monoclinic Ga2O7Si2 (space group P21/c) / r2SCAN meta-GGA / crystal density: 4.23 g/cm3 / E_hull (compound itself excluded from the hull): 32 meV atom⁻¹ / cohesive energy of the solid: 5.70 eV per atom